Computed values

Task: estimate the rev-vdW-DF2 result for the band of the Si-O stretch of OH bonded to Ru and Si (one mode per cell) at the reacting site after the step O-H* + Ru(EtCp)(dmpd) → O-Ru(dmpd)* + EtCpH (dmpd = 2,4-dimethylpentadienyl) on alpha-cristobalite SiO₂ (101) surface carrying 4.9 × 10¹⁴ single silanols/cm² (1.6 nm² per periodic cell) (remark: not checked against measurements; the product may have lower forms).
Answer: surface-normal component of the infrared intensity per cell 35 km/mol